Computed values

Crystal & Symmetry & Functional & Result \\
\hline
La$_2$SnSi & P2$_1$/m & DFT-r2SCAN & Fermi-level DOS including spin-orbit effects 0.57 per eV per atom \\
YMg$_6$Cu$_6$ & Immm & DFT-r2SCAN & worst-axis resistivity scaling figure of merit ρ$_0$ × λ 17.2 ×10⁻¹⁶ Ω m² \\